DFT results

Calculations on monoclinic MgO6Si2Zn [No. 15] with GGA-PBEsol yield a formation energy per atom of -2.62 eV per atom.

Calculations on monoclinic NbS4W [No. 8] with r²SCAN+D3(BJ) yield a formation energy per atom of -1.12 eV per atom.

Calculations on MnFeCoGa [F-43m] with optB88-vdW yield a formation energy per atom of -0.14 eV per atom.

Calculations on trigonal ReS4Sn [No. 156] with PET-OMat-S (machine-learned potential) (remark: doubtful: it includes the strain energy of another functional's geometry) yield a formation energy per atom of -0.20 eV per atom.

Calculations on orthorhombic Nb3O8V [No. 65] with DFT-LDA (remark: doubtful) yield a formation energy per atom of -2.97 eV per atom.

Calculations on RuCoNiSi6 [Imm2] with GGA-PBEsol (remark: doubtful: it includes the strain energy of another functional's geometry) yield a formation energy per atom of -0.47 eV per atom.

With r²SCAN, we obtain for trigonal C2Ge2NbSi3 [No. 156] (remark: doubtful: it includes the strain energy of another functional's geometry) a formation energy per atom of 0.17 eV per atom.

With SevenNet-l3i5 (machine-learned potential), we obtain for rhombohedral AsIn5Sb4 [No. 160] a formation energy per atom of -0.13 eV per atom.

Calculations on TaNbS8 [P422] with GGA-PBEsol (remark: doubtful: it includes the strain energy of another functional's geometry) yield a formation energy per atom of -0.67 eV per atom.

Calculations on cubic Fe3Pb [No. 225] with MACE-MPA-0 (machine-learned potential) yield a formation energy per atom of 0.44 eV per atom.

Calculations on orthorhombic Se4SnW [No. 31] with r²SCAN+rVV10 (remark: doubtful: it includes the strain energy of another functional's geometry) yield a formation energy per atom of -0.33 eV per atom.

With GGA-PBEsol, we obtain for tetragonal CeFe2LaPb2 [No. 99] (remark: doubtful) a formation energy per atom of -0.06 eV per atom.

With r²SCAN+rVV10, we obtain for monoclinic Ni5Te8 [No. 12] (remark: doubtful: it includes the strain energy of another functional's geometry) a formation energy per atom of -0.23 eV per atom.

Experimentally, Mo2C (Pbcn) has a formation enthalpy of -52.3 kJ/mol, or -0.181 eV/atom (orthorhombic, 298 K). With GGA-PBE, we obtain for Mo2C [Pbcn] a formation energy per atom of -0.19 eV per atom.

With GGA-PBE, we obtain for GaAlO3 [R32] (remark: doubtful: it includes the strain energy of another functional's geometry) a formation energy per atom of -2.38 eV per atom.

With MACE-MPA-0 (machine-learned potential), we obtain for trigonal C6PbSi5 [No. 156] a formation energy per atom of 0.10 eV per atom.